Simulation summary

A neutral Ni-site vacancy in rhombohedral Al4 Co2 Ir1 Ni1 (R-3m) (Ni-rich limit) was studied in r2SCAN (remark: ends as Co on Ni's site beside a vacancy of Co), where its energy of formation equals 1.27 eV.